Computed values

Within r2SCAN, La3Tl3SeS2Te3 (Cm) is found to have a Se–neighbour distance averaged over the 3 closest atoms of 3.024 Å and a S–neighbour distance averaged over the 3 closest atoms of 2.878 Å.